{"compound": "Ba₃Ga₅", "space_group": "P6₃/mmc", "system": "neutral barium monovacancy (18-fold site), 32-atom cell", "method": "r2SCAN-L", "density of electronic states g(E) within roughly 0.4 eV on either side of the Fermi level [states/eV per atom]": 0.431}
{"compound": "MgYAu₂", "space_group": "P6₃/mmc", "system": "cadmium-on-magnesium substitution, 1 in 8", "method": "DFT (r2SCAN)", "density of electronic states g(E) within roughly 0.4 eV on either side of the Fermi level [states/eV per atom]": 0.503}